Calculated properties

Compound  Symmetry  System  Method  Remark  Result
α-SnO  P4/nmm, no. 129  substitutional P impurity at the O site, 1 out of 16  PBE+D3(BJ)  -  mean density of states in a window of roughly ±0.4 eV centred on E_F 0.120 states/eV per atom
PdFe  R3̄m, no. 166  substitutional Ni impurity at the Pd site, x_Ni = 25%  r²SCAN  -  mean density of states in a window of roughly ±0.4 eV centred on E_F 0.809 states/eV per atom; spin polarization near the Fermi level -68.67 %; total magnetization of the cell 13.46 μ_B; largest atomic spin magnetic moment 3.046 μ_B
AuInO2  R-3m  -  r²SCAN  -  mean density of states in a window of roughly ±0.4 eV centred on E_F 0.097 states/eV per atom
NaCl-type InP  -  -  LDA (VWN)  doubtful  mean density of states in a window of roughly ±0.4 eV centred on E_F 0.502 states/eV per atom
Sr₂Pd₄As₂BiP  P4mm, no. 99  -  GGA-PBE  -  mean density of states in a window of roughly ±0.4 eV centred on E_F 0.477 states/eV per atom
Hf6FeGa2  P-62m  neutral Fe-on-Hf antisite (13-fold site), 27-atom cell  GGA-PBEsol  -  mean density of states in a window of roughly ±0.4 eV centred on E_F 0.979 states/eV per atom; spin polarization near the Fermi level -3.43 %; total magnetization of the cell 1.653 μ_B; largest atomic spin magnetic moment 2.292 μ_B
GeSSe  P3m1  -  r²SCAN  -  mean density of states in a window of roughly ±0.4 eV centred on E_F 0.176 states/eV per atom
SnPbMg₂Li₄  R3̄m, no. 166  -  GGA-PBE  -  mean density of states in a window of roughly ±0.4 eV centred on E_F 0.227 states/eV per atom
CaPd₅Se  P4/mmm, no. 123  -  GGA-PBEsol  -  mean density of states in a window of roughly ±0.4 eV centred on E_F 0.366 states/eV per atom
VN  P6₃/mmc, no. 194  substitutional O impurity at the N site, x_O = 25%  r²SCAN  -  mean density of states in a window of roughly ±0.4 eV centred on E_F 0.478 states/eV per atom
ordered Hf₂Al₀.₅Ga₀.₅  I422, no. 97  -  PW91  -  mean density of states in a window of roughly ±0.4 eV centred on E_F 0.969 states/eV per atom
Al₉NbTi₂  C2/m, no. 12  substitutional Mn impurity at the Ti site, 1 out of 6  r²SCAN  -  mean density of states in a window of roughly ±0.4 eV centred on E_F 0.326 states/eV per atom; spin polarization near the Fermi level 0.53 %; total magnetization of the cell 2.648 μ_B; largest atomic spin magnetic moment 3.085 μ_B
ordered W₀.₃₇₅Mo₀.₆₂₅N  P6̄m2, no. 187  substitutional S impurity at the N site (site 4 of 4), x_S = 4.17%  GGA-PBEsol  -  mean density of states in a window of roughly ±0.4 eV centred on E_F 0.419 states/eV per atom
Zr₂Hf₄C₃N₃  Cm, no. 8  neutral Hf vacancy defect (next to 3 C and 3 N), 24-atom supercell  DFT-LDA  -  mean density of states in a window of roughly ±0.4 eV centred on E_F 0.164 states/eV per atom
Hf₂NP  R3̄m, no. 166  substitutional C impurity at the N site, x_C = 25%  DFT-LDA  -  mean density of states in a window of roughly ±0.4 eV centred on E_F 0.265 states/eV per atom
ZnCu₄  P6̄m2, no. 187  -  rSCAN  doubtful  mean density of states in a window of roughly ±0.4 eV centred on E_F 0.289 states/eV per atom